GeIrS (P2_1/c) / r²SCAN / minimum germanium–iridium bond distance d_min 2.39 angstrom / minimum germanium–sulfur bond distance d_min 2.39 angstrom
La2Au3Ga4Ge (P-4m2) / r²SCAN / minimum gold–gallium bond distance d_min 2.50 angstrom / minimum gallium–germanium bond distance d_min 2.62 angstrom / minimum lanthanum–gallium bond distance d_min 3.39 angstrom
Ta2Ru5SnB2 (P4/mbm) / r²SCAN / minimum ruthenium–boron bond distance d_min 2.16 angstrom / minimum ruthenium–tin bond distance d_min 2.65 angstrom / minimum tantalum–boron bond distance d_min 2.68 angstrom
Sc4Ni2Pt (R-3m) / r²SCAN / minimum scandium–nickel bond distance d_min 2.68 angstrom / minimum scandium–platinum bond distance d_min 2.79 angstrom